First-principles data

| Crystal | Symmetry | Functional | Remark | Enthalpy of formation [eV atom⁻¹] |
|---|---|---|---|---|
| Ta3MoSi4 | Pm | DFT-PBEsol | doubtful: it includes the strain energy of another functional's geometry | -0.43 |